First-principles data

DFT-HSE06 run on alpha-alumina (space group R3̄c), vanadium dopant on an aluminum site, charge -1, spin 3/2, about C3 symmetry, nucleus: Al with 6 O at 1.81 to 1.98 Å, 3.52 Å from the atom with the most spin, mean of 3 alike (remark: the isotropic part lacks core polarization) finished: principal ²⁷Al hyperfine value (smallest in size) = 2.67 MHz, principal ²⁷Al hyperfine value (middle in size) = 2.74 MHz, principal ²⁷Al hyperfine value (largest in size) = 4.35 MHz
DFT-HSE06 run on wurtzite AlN (space group P63mc), Zr on Al's site next to interstitial H, charge -1, spin 1/2, about Cs symmetry, nucleus: Al with 4 N at 1.81 to 1.90 Å, 3.23 Å from the atom with the most spin, mean of 2 alike (remark: the isotropic part lacks core polarization) finished: principal ²⁷Al hyperfine value (smallest in size) = 49.6 MHz, principal ²⁷Al hyperfine value (middle in size) = 49.9 MHz, principal ²⁷Al hyperfine value (largest in size) = 57.4 MHz
DFT-HSE06 run on ordered Hf₀.₅Zr₀.₅O₂ (space group Pc), pair made of an aluminum dopant on a hafnium site and an yttrium dopant on a zirconium site (Al_Hf–Y_Zr), polar orthorhombic phase, Hf and Zr in alternate (001) planes, charge -1, spin 1/2, about C1 symmetry, nucleus: Al with 6 O at 1.91 to 2.02 Å, part of the defect, 1.93 Å from the atom with the most spin (remark: this charge is never the stable one; the isotropic part lacks core polarization) finished: principal ²⁷Al hyperfine value (smallest in size) = -24.0 MHz, principal ²⁷Al hyperfine value (middle in size) = -26.9 MHz, principal ²⁷Al hyperfine value (largest in size) = -27.2 MHz
DFT-HSE06 run on monoclinic HfO2 (space group P21/c), Al on Hf's site next to interstitial Cu, charge -1, spin 1/2, about C1 symmetry, nucleus: Al with 5 O at 1.84 to 2.00 Å and 1 Cu at 2.53 Å, part of the defect, 2.53 Å from the atom with the most spin (remark: this charge is never the stable one; the isotropic part lacks core polarization) finished: principal ²⁷Al hyperfine value (smallest in size) = -0.75 MHz, principal ²⁷Al hyperfine value (middle in size) = -1.26 MHz, principal ²⁷Al hyperfine value (largest in size) = -1.62 MHz
DFT-HSE06 run on monoclinic zirconia, pair made of an aluminum dopant on a zirconium site and a carbon dopant on an oxygen site (Al_Zr–C_O), charge 0, spin 1/2, on the O site with 3 Zr at a mean 2.09 Å, about C1 symmetry, nucleus: Al with 3 O at 1.78 to 1.89 Å and 1 C at 1.95 Å, part of the defect, 1.95 Å from the atom with the most spin (remark: this charge is never the stable one; the isotropic part lacks core polarization) finished: principal ²⁷Al hyperfine value (smallest in size) = -29.8 MHz, principal ²⁷Al hyperfine value (middle in size) = -35.1 MHz, principal ²⁷Al hyperfine value (largest in size) = -35.8 MHz